At the r²SCAN level, CuAu-ordered In0.5Ga0.5P shows a shear modulus (Hill average) of 43.62 GPa, a Young's modulus (Hill average) of 110.1 GPa, an elastic constant C11 of 142.7 GPa, an elastic constant C12 of 29.52 GPa and an elastic constant C13 of 58.02 GPa. At the PBEsol level, Zr2MgN3Cl (P4/mmm, #123) shows a shear modulus (Hill average) of 75.25 GPa, a Young's modulus (Hill average) of 196.1 GPa, an elastic constant C11 of 373.7 GPa, an elastic constant C12 of 86.64 GPa, an elastic constant C13 of 54.86 GPa and an elastic constant C33 of 353.6 GPa. According to PET-MAD-S 1.6 (machine-learned potential), Ta2CSi (R-3m) has a shear modulus (Hill average) of 81.54 GPa, a Young's modulus (Hill average) of 216.2 GPa, an elastic constant C11 of 291.6 GPa, an elastic constant C12 of 133.1 GPa, an elastic constant C13 of 169.1 GPa and an elastic constant C33 of 355.4 GPa. At the Stillinger-Weber (force field) level, ordered CdS0.25Te0.75 (Pmm2, #25) shows a shear modulus (Hill average) of 22.86 GPa, a Young's modulus (Hill average) of 58.86 GPa, a Poisson's ratio (Hill average) of 0.287, a longitudinal speed of sound in a polycrystal of 3.664 km/s, a transverse speed of sound in a polycrystal of 2.002 km/s and an elastic Debye temperature of 210.6 K. At the MACE-MPA-0 (machine-learned potential) level, SnPbGe2 (tin lead germanide) (R3m, #160) shows a shear modulus (Hill average) of 14.41 GPa, a Young's modulus (Hill average) of 38.21 GPa, an elastic constant C11 of 59.06 GPa, an elastic constant C12 of 27.13 GPa, an elastic constant C13 of 23.19 GPa and an elastic constant C33 of 64.11 GPa. According to r²SCAN, lanthanum niobate (P2/c, #13) has a shear modulus (Hill average) of 57.00 GPa, a Young's modulus (Hill average) of 151.0 GPa, a Poisson's ratio (Hill average) of 0.325, a longitudinal speed of sound in a polycrystal of 6.083 km/s and a transverse speed of sound in a polycrystal of 3.099 km/s. At the PET-MAD-S 1.6 (machine-learned potential) level, ordered Na1.5Li1.5P (P3m1, #156) shows a shear modulus (Hill average) of 8.99 GPa, a Young's modulus (Hill average) of 24.56 GPa, an elastic constant C11 of 46.98 GPa, an elastic constant C12 of 40.34 GPa, an elastic constant C13 of 4.28 GPa and an elastic constant C33 of 82.23 GPa. At the PBE level, stishovite (silica) shows a shear modulus (Hill average) of 201.7 GPa, a Young's modulus (Hill average) of 484.4 GPa, an elastic constant C11 of 391.6 GPa, an elastic constant C12 of 164.2 GPa and an elastic constant C13 of 176.4 GPa. In experiments on SiO2 (P42/mnm), the shear modulus is 220 GPa (stishovite, 298 K, Voigt-Reuss-Hill average), the Young's modulus is 536.2 GPa (stishovite), the C11 is 453 GPa (stishovite (rutile structure), 298 K), the C12 is 211 GPa (stishovite (rutile structure), 298 K) and the C13 is 203 GPa (stishovite (rutile structure), 298 K).